First-principles data

Ni(CO)$_{3}$ adsorbed on the Ni/Si-terminated NiSi(111) surface by rev-vdW-DF2 (remark: some starts fell apart, so it may be short-lived) => d(Ni_ads–Si_surf), shortest 2.35 Å, shortest Ni-Ni bond length at the adsorbate/surface interface 2.52 Å, d(C_ads–Si_surf), shortest 2.01 Å, d(C_ads–Ni_surf), shortest 1.85 Å, longest nickel-carbon bond length in the adsorbate 2.10 Å, longest carbon-oxygen bond length in the adsorbate 1.18 Å